Task: estimate the rev-vdW-DF2 result for N2H4 adsorbed on the (111) face of rhodium already covered with 1.9 cyclopentadienyl ligands per square nanometer (1.57 nm² cell).
Answer: shortest bond from adsorbate N to surface Rh 2.11 Å, N-H bond length within the adsorbate 1.03 Å and N-N bond length within the adsorbate 1.46 Å